Simulation summary

formula & space group & system & observed & theory & remark & result \\
\hline
NaAlSnPbO6 & R3 & - & - & DFT (PBEsol) & doubtful & hole mass (harmonic mean over directions) 3.071 m_e \\
Sc4Te4Se & C2/m & - & - & DFT (PBEsol) & - & lowest optical phonon at the zone centre (negative if imaginary) 61.54 cm⁻¹ \\
hcp In & - & - & In (face-centred tetragonal, I4/mmm): density = 7.31 g/cm³ (293 K) & r2SCAN meta-GGA & - & lattice constant a 3.335 Å; lattice constant c 5.488 Å; density 7.213 g/cm³; mean distance to the nearest neighbour 3.335 Å; mean distance from In to its 12 nearest neighbours 3.344 Å \\
trigonal RbInMo2O8 & No. 164 & F_{O} defect (1-fold site), 1 in every 24 substituted & - & DD-PBE0 & - & calculated gap between filled and empty levels 4.402 eV; net spin moment of the cell 1 μB \\
hexagonal Hf6CuAs2 & No. 189 & (10-10) facet, 12.7 Å thin film & - & PET-OMat-S (machine-learned potential) & - & surface energy 1.60 J/m2 \\
rhombohedral BaLa2Pt & No. 166 & neutral H_{i} defect, 28-site supercell & - & r2SCAN meta-GGA & - & largest shift of a host atom 0.189 Å \\
trigonal CsNaPbF6 & No. 149 & - & - & r2SCAN+rVV10 & - & calculated widest gap near the Fermi level 4.488 eV; calculated gap between filled and empty levels 4.488 eV \\
orthorhombic TaWMo & No. 42 & (1 0 0) facet, 7.9 Å thin film & - & rev-vdW-DF2 & doubtful: it includes the strain energy of another functional's geometry & surface energy 3.79 J/m2 \\
tetragonal La2YNi2B2N3 & No. 139 & - & - & r2SCAN meta-GGA & - & density of states within about 0.2 eV of the Fermi level 0.447 states/eV per atom \\
trigonal Sc6PtBi2 & No. 157 & neutral Sc_{i} defect, 27-site supercell & - & HISS & - & density of states within about 0.4 eV of the Fermi level 0.580 states/eV per atom \\
permingeatite (Cu3SbSe4) & - & Ti_{Sb} defect, 1 in every 4 substituted & - & r2SCAN+SOC & doubtful: it includes the strain energy of another functional's geometry & substitution energy -2.74 eV \\
tetragonal Ni12ZnSb3 & No. 123 & - & - & SevenNet-0 (machine-learned potential) & - & shear modulus (Hill average) 49.23 GPa; Young's modulus (Hill average) 135.5 GPa; elastic constant C11 236.3 GPa; elastic constant C12 152.7 GPa; elastic constant C13 158.4 GPa; elastic constant C33 234.3 GPa \\
VRh3 & Pm-3m & Co substituting for V, 1 in 8 & - & DFT (PBEsol) & - & density of states within about 0.4 eV of the Fermi level 0.851 states/eV per atom; spin polarisation near the Fermi level -4.74 %; net spin moment of the cell 3.663 μB; largest spin moment on one atom 2.053 μB \\
Sr2LuNbO6 & P21/c & (010) surface, 11.6 Å film & - & HSE06 hybrid DFT & - & mean distance to the nearest neighbour 2.069 Å; distance between the film's outermost nuclei 10.68 Å; shortest distance between two atoms 1.834 Å \\
trigonal TaSi2 & No. 153 & Li_{Ta} defect, 1 in every 9 substituted & - & r2SCAN meta-GGA & - & substitution energy 2.39 eV \\
trigonal Cd3STe2 & No. 156 & (11-20) facet, 4.4 Å thin film & - & HSE06 hybrid DFT & - & electron affinity 3.23 eV \\
In3BiSe & P21/m & (100) surface, 6.5 Å film & - & HSE12 & - & work function 4.25 eV \\
monoclinic Ir3Rh & No. 12 & neutral V_{Ir} defect (site 3 of 3), 32-site supercell & - & DFT (PBEsol) & - & density of states within about 0.4 eV of the Fermi level 1.065 states/eV per atom \\
SrTe2 & I4/mcm & (100) surface, 10.4 Å film & - & HSE06 hybrid DFT & - & calculated band gap 1.75 eV \\
orthorhombic MnAl2 & No. 70 & (0 1 0) facet, 3.9 Å thin film & - & DFT (PBEsol) & - & surface energy 2.22 J/m2 \\
Sr6SeTe5 & C2/m & (010) surface, 20.8 Å film & - & r2SCAN meta-GGA & - & electron affinity 2.59 eV \\
hexagonal Cu3Ge & No. 194 & (0001) facet, 12.5 Å thin film & Cu3Ge (ε1 (orthorhombic), Pmmn): work function = 4.47 eV (film, epitaxial on c-plane sapphire, twinned, average over surface, KPFM) & HSE06 hybrid DFT & - & work function 4.71 eV \\
tetragonal Ta2Mo & No. 129 & - & - & SevenNet-l3i5 (machine-learned potential) & - & lowest optical phonon at the zone centre (negative if imaginary) 63.97 cm⁻¹ \\
SnGe5Si2 & Pmm2 & neutral Ge vacancy (next to 3 Ge and 1 Si), 32-atom cell & - & r2SCAN meta-GGA & - & mean outward shift of the defect site's first shell of neighbours -0.252 Å; largest shift of a host atom 0.378 Å \\
monoclinic Bi3SbS2Te4 & No. 6 & - & - & rVV10 & without LO-TO splitting & highest zone-center phonon 216 cm-1 \\
monoclinic Nb3Mo5CN7 & No. 6 & neutral V_{Nb} defect (site 1 of 3), 32-atom cell, μ_i = μ_i(pure element) & - & HSE06 hybrid DFT & doubtful: it includes the strain energy of another functional's geometry & formation energy 2.53 eV \\
UCd2O5 & C2/c & - & - & DSH & - & calculated widest gap near the Fermi level 5.196 eV; calculated gap between filled and empty levels 5.196 eV \\
Ir5CoAl4 & P4/mmm & - & - & HSE06 hybrid DFT & - & magnetic moment 0.26 μB/atom \\
tetragonal Ti3MoC4 & No. 139 & (1 0 0) facet, 10.7 Å thin film & - & DFT (PBEsol) & - & density of states within about 0.2 eV of the Fermi level 0.313 states/eV per atom \\
Fe2NiGa & F-43m & - & - & DFT (PBEsol) & - & density of states within about 0.2 eV of the Fermi level 0.553 states/eV per atom; mean Fermi velocity 3.643 10⁵ m/s; spin polarisation near the Fermi level -11.98 %; shear modulus (Hill average) 72.40 GPa; Young's modulus (Hill average) 193.8 GPa; elastic constant C11 235.2 GPa \\
Sc3S4 & P-1 & Te substituting for S (5-fold site), 1 in 16 & - & rev-vdW-DF2 & doubtful: it includes the strain energy of another functional's geometry & substitution energy 2.11 eV \\
InGa2BAs4 & Cm & (010) surface, 9.8 Å film & - & MACE-MPA-0 (machine-learned potential) & - & surface energy 0.33 J/m2 \\